Simulation summary

According to LAK on r2SCAN geometries, an O atom (bonded to 1 In, 1 Ga and 1 Zn; 1.98 Å from the defect) at interstitial H (charge +1; as a hydroxyl; nearest metals In at 2.6 Å, In at 2.6 Å, In at 3.0 Å, Ga at 3.0 Å and Zn at 3.3 Å) in low-density amorphous InGaZnO4 (4.75 g/cm³) (remark: such values missed their lab check; a learned potential made the glass) has an oxygen-17 quadrupolar coupling C_Q of -4.41 MHz.